rev-vdW-DF2 gives a sheet of CrSiTe3 (space group R-3) (number of layers: 1) a magnetic moment per atom of 0.60 Bohr magnetons per atom.
GGA-PBEsol gives the (110) surface of FrRbMnF6 (space group F-43m) (6.3 Å film) a magnetic moment per atom of 0.33 Bohr magnetons per atom.
r²SCAN predicts that a (100) film of AuCuZr (thickness ~8 Å, Pt replacing the outermost Au atoms) (remark: doubtful) has a magnetic moment per atom of 0.17 Bohr magnetons per atom.
GGA-PBEsol predicts that a (001)-oriented surface of NaCl-type ErS (10.9 Å slab) (remark: not the ground state) has a magnetic moment per atom of 1.15 Bohr magnetons per atom.
r²SCAN gives CsCo2S2 (space group I4/mmm) a magnetic moment per atom of 1.00 Bohr magnetons per atom.
GGA-PBEsol gives the (100) surface of Cs2MoOBr5 (space group I4mm) (11.2 Å film) a magnetic moment per atom of 0.11 Bohr magnetons per atom.
GGA-PBEsol predicts that a (100)-oriented surface of Ga3Mn (space group P42/mnm) (6.2 Å slab) (remark: doubtful) has a magnetic moment per atom of 0.26 Bohr magnetons per atom.
GAM gives a (100)-oriented surface of Fe3S (space group I-4) (8.9 Å slab) a magnetic moment per atom of 1.97 Bohr magnetons per atom.